Computed values

Off-center N on Si's site in Si2Ti (space group #63) (4c silicon site, first neighbor another silicon atom 2.51 Å away) was studied in RPBE (remark: not checked against measurements), where its formation energy relative to that of N's most stable site (extreme Ti-rich limit, where a native defect costs no energy) equals 0.82 eV, its formation energy relative to that of N's most stable site (extreme Si-rich limit, where a native defect costs no energy) equals 2.16 eV and its formation energy relative to that of N's most stable site (chemical potentials midway between their two extremes) equals 0.82 eV.